{"formula": "gallium–palladium neutral-atom pair in isolation", "case": "lowest-lying state found, measured from the free-atom dissociation limit", "xc": "scalar-relativistic MP2", "remark": "not checked against measurements", "potential energy of interaction with the atoms 0.7 Å apart [eV]": 642.1, "potential energy of interaction with the atoms 0.8 Å apart [eV]": 389.9, "potential energy of interaction with the atoms 0.9 Å apart [eV]": 244.4, "potential energy of interaction with the atoms 1 Å apart [eV]": 155.1, "potential energy of interaction with the atoms 1.1 Å apart [eV]": 97.03, "potential energy of interaction with the atoms 1.2 Å apart [eV]": 59.40}
{"formula": "CH adlayer on the Co/Si-terminated CoSi2(110) surface", "case": "periodic surface cell of 1.21 square nanometres", "xc": "rev-vdW-DF2", "work function at a coverage of 0.8 per nm² [eV]": 4.89, "layer-averaged Bader charge of the adsorbates at a surface density of 0.8 nm⁻² [e]": -1.61, "work function at a coverage of 2.5 per nm² [eV]": 4.61, "layer-averaged Bader charge of the adsorbates at a surface density of 2.5 nm⁻² [e]": -1.60, "work function at a coverage of 4.9 per nm² [eV]": 4.25, "layer-averaged Bader charge of the adsorbates at a surface density of 4.9 nm⁻² [e]": -1.60}
{"formula": "capture of a free electron by vapor-phase Mo(C2H4)(CO)4 with dissociation to Mo(C2H4)(CO)3⁻ + CO", "xc": "B2GP-PLYP-D3(BJ)//ωB97X-D3(BJ)", "remark": "not checked against measurements", "thermodynamic threshold energy at 0 K [eV]": 0.09}
{"formula": "clean (0001) facet of Ru", "case": "reaction Ru(tmm)(CO)3 → C7H5O3Ru* + H* (by C-H scission; Ru(tmm)(CO)3 = tricarbonyl(trimethylenemethane)ruthenium) at a full inhibitor layer of isopropanol (bound by iPrOH → C3H7O* + ½ H2; 3.8 per nm²), 1.57 nm² supercell, gas pressure 10 Pa", "xc": "transition-state theory on optB88-vdW//r²SCAN+rVV10", "remark": "not checked against measurements; with estimated vibrations", "activation energy for reaction out of the adsorbed state from the Arrhenius equation at 250 °C [eV]": 1.14, "log10 of the forward rate constant from the adsorbed state (s⁻¹) at 250 °C": 1.4, "log10 of the rate constant of the reverse reaction in s⁻¹ at 250 °C": 5.8, "lg of the reactive collision probability at the surface at 250 °C": -11.5}